First-principles data

DFT (PBEsol) gives rhombohedral AgSr2O2Br in R-3m, no. 166 a median energy of the optical transitions of 7.096 eV.
SevenNet-0 (machine-learned potential) predicts that tetragonal Al4CuIr3 in I4/mmm, no. 139 (I4/mmm site ordering, fraction of unlike pairs = 42%) has an energy of formation of -0.81 eV per atom.
HSE06+D3(BJ) gives rhombohedral Sc2MgS4 in R-3m, no. 166 a mean electron mass of 1.56 electron masses.
PET-MAD-S 1.6+D3(BJ) (machine-learned potential) gives rhombohedral Te2Se in R3m, no. 160 (1 GPa) a volume of 29.7 Å³ per atom.
DFT (PBEsol) predicts that rhombohedral AlIn2Sc2N5 in R3m, no. 160 has a hole mass (harmonic mean over directions) of 0.562 m_e.
r2SCAN meta-GGA predicts that tetragonal Al6ScMg in P4/mmm, no. 123 has a density of states within about 0.2 eV of the Fermi level of 0.360 states/eV per atom, a shear modulus (Hill average) of 57.77 GPa, a Young's modulus (Hill average) of 141.2 GPa, an elastic constant C11 of 162.6 GPa, an elastic constant C12 of 43.16 GPa and an elastic constant C13 of 48.35 GPa.
LAK predicts that hexagonal Au2Ca in P6/mmm, no. 191 (remark: doubtful) has a mean Fermi velocity of 9.293 10⁵ m/s.
r2SCAN meta-GGA predicts that tetragonal Ga6NiSr in P4/mmm, no. 123 (cell parameters taken from CaNiGa6) has a density of states within about 0.2 eV of the Fermi level of 0.243 states/eV per atom, a shear modulus (Hill average) of 44.23 GPa, a Young's modulus (Hill average) of 114.0 GPa, an elastic constant C11 of 160.0 GPa, an elastic constant C12 of 38.92 GPa and an elastic constant C13 of 65.25 GPa.
r2SCAN+D3(BJ) predicts that monoclinic C26H10F4S4 in P21/c, no. 14 (1.5 GPa) has a lattice constant a of 3.635 Å, a lattice constant b of 12.10 Å, a lattice constant c of 20.98 Å, a density of 1.922 g/cm³, a mean distance to the nearest neighbour of 1.269 Å and a shortest distance from S to its first shell of neighbours of 1.702 Å.
r2SCAN+SOC predicts that orthorhombic PdNbSi in Pnma, no. 62 (+1% isotropic strain within the (001) plane) has a calculated band gap of 0.00 eV.
HSE06 hybrid DFT gives trigonal MoRe2Se2Te4 in P3m1, no. 156 a net moment of 0.20 μB per atom.
MACE-MPA-0 (machine-learned potential) predicts that TaRu2Al5 in I4/mmm has a bulk modulus of 154 GPa.
HSE12s gives triclinic Sn2NbTa3Se12 in P1, no. 1 a mean electron mass of 1.07 electron masses.
Measurements on TiSi2 (Fddd) find a band gap of 0 eV (face-centred orthorhombic, a metal, no gap). HSE06 hybrid DFT predicts that C54 TiSi2 has a calculated band gap of 0.00 eV.
DFT-LDA predicts that tetragonal InFe2Hf in P4/mmm, no. 123 has a magnetocrystalline anisotropy per volume (positive for an easy axis) of 0.370 MJ/m³, an orbital moment of the most magnetic element of 0.030 μB, a Poisson's ratio (Hill average) of 0.303, a longitudinal speed of sound in a polycrystal of 5.042 km/s, a transverse speed of sound in a polycrystal of 2.679 km/s and an elastic Debye temperature of 368.6 K.
DFT (PBEsol) predicts that trigonal SrSbAsO6 in P-31c, no. 163 has a volume of 13.6 Å³ per atom.
SevenNet-0 (machine-learned potential) gives cubic Fe4TiMg in F-43m, no. 216 a longitudinal speed of sound in a polycrystal of 6.015 km/s, a transverse speed of sound in a polycrystal of 3.154 km/s and an elastic Debye temperature of 447.6 K.
r2SCAN meta-GGA gives Hf3AuN in Pm-3m (+2% biaxial strain in the (110) plane, other dimensions held) a calculated band gap of 0.00 eV.
r2SCAN meta-GGA predicts that tetragonal AlAuV2 in I4/mmm, no. 139 has a volume of 14.4 Å³ per atom.
MS-PBEl predicts that monoclinic Sn2Hg2AsSb3 in Cm, no. 8 (remark: doubtful: it includes the strain energy of another functional's geometry) has an energy relative to the C2 order of 23.97 meV/atom.
HSE06+D3(BJ) gives trigonal Pt3ZrSe6Te2 in P3m1, no. 156 (remark: doubtful: it includes the strain energy of another functional's geometry) an energy of formation of -0.71 eV per atom.
HSE06 hybrid DFT predicts that orthorhombic HfSi3C4 in Amm2, no. 38 (Imm2 site ordering, fraction of unlike pairs = 42%) has an energy of formation of -0.09 eV per atom.
PET-OMat-S (machine-learned potential) predicts that trigonal TiBaTe3 in P3m1, no. 156 has a volume of 34.4 Å³ per atom.
r2SCAN meta-GGA gives trigonal BiCoRbCl6 in P312, no. 149 (in the ferromagnetic phase) a lattice constant a of 6.730 Å, a lattice constant c of 7.214 Å, a density of 3.322 g/cm³ and a mean distance to the nearest neighbour of 2.572 Å.
MS-PBEl predicts that monoclinic C7H4I2Se in P21/m, no. 11 (remark: doubtful: it includes the strain energy of another functional's geometry) has an energy of formation of 0.23 eV per atom.
rev-vdW-DF2 gives trigonal InB7P6As2 in P3m1, no. 156 (+1.6% isotropic strain within the (0001) plane) a volume of 14.2 Å³ per atom.
r2SCAN meta-GGA gives orthorhombic HgZn5Sc2 in Amm2, no. 38 a density of states within about 0.2 eV of the Fermi level of 0.452 states/eV per atom.
r2SCAN meta-GGA gives GaIn4As2Sb3 in I-4m2 a volume of 31.2 Å³ per atom.
TM predicts that trigonal PdCaPO6 in P312, no. 149 (-2.4% isotropic strain within the (0001) plane) (remark: doubtful: the average over energy may be far from the value at the Fermi level itself, and can even change the other way) has a density of states within about 0.2 eV of the Fermi level of 0.672 states/eV per atom.
PET-OMat-S (machine-learned potential) predicts that Pb6CdTe7 in I4/mmm has an energy of formation of -0.38 eV per atom.
DFT-LDA gives tetragonal In3CuAs2Se2 in P-4m2, no. 115 an energy of formation of -0.27 eV per atom.
evGW0@PBEsol gives trigonal MoWAs2Br2 in P3m1, no. 156 (+2% isotropic strain within the (0001) plane) a calculated band gap of 0.84 eV.